DFT results

Compound, Symmetry, System, Functional, Mean electron effective mass [electron masses]
hexagonal CsMgCl3, P63/mmc, -0.75% uniaxial strain along [0001], r²SCAN+rVV10, 0.37